crystal	system	method	remark	initial-state ΔBE(O 1s) vs. the O mean in the defect-free film [eV]	initial-state ΔBE(O 1s) vs. the same atom without the defect [eV]
reduced-density amorphous InGaZnO4 (ρ = 5.53 g cm⁻³)	O atom (bonded to 2 In and 3 Zn; 3.65 Å from the defect) at interstitial H (charge -1; as H on metal; nearest metals In at 1.8 Å, In at 2.0 Å, In at 3.3 Å, Zn at 3.4 Å and Ga at 3.4 Å)	r2SCAN	not checked against measurements; a learned potential made the glass; usually not the lowest form at this charge; without the cell's charged background, about 0.2 eV higher per unit of positive charge; with the core hole its sign may differ	0.08	-0.14
amorphous In2O3	O atom (bonded to 3 In; 3.09 Å from the defect) at an O vacancy (charge 0; the missing O was bonded to 3 In; nearest metals In at 1.9 Å, In at 2.4 Å, In at 3.1 Å, In at 3.7 Å and In at 3.8 Å)	r2SCAN	not checked against measurements; a learned potential made the glass; the structure isn't a minimum in HSE06; it may ionize in a larger cell; includes a lasting rearrangement of the glass; with the core hole its sign may differ	-0.61	-0.06
amorphous In-Ga oxide (In:Ga = 2:1)	O atom (bonded to 3 In and 1 Ga; 3.28 Å from the defect) at an O vacancy (charge 0; the missing O was bonded to 4 In; nearest metals In at 1.9 Å, In at 2.1 Å, In at 2.2 Å, In at 2.6 Å and In at 3.6 Å)	r2SCAN	not checked against measurements; a learned potential made the glass; it may ionize in a larger cell; with the core hole its sign may differ	0.09	0.09
amorphous In-Ga-Zn oxide (In:Ga:Zn = 1:2:1)	O atom (bonded to 2 Ga and 1 Zn; 2.75 Å from the defect) at an O vacancy (charge 0; the missing O was bonded to 1 In, 2 Ga and 1 Zn; nearest metals Ga at 1.6 Å, In at 1.7 Å, Ga at 2.5 Å, Zn at 2.6 Å and In at 3.8 Å)	r2SCAN	not checked against measurements; a learned potential made the glass; with the core hole its sign may differ	-0.05	0.12